Simulation summary

We ran DFT (r2SCAN) on the (001) surface of triclinic Na3CuNb2Sb2O12 (P-1) and found that its Cl adsorption energy with the functional used in this calculation is 0.10 eV.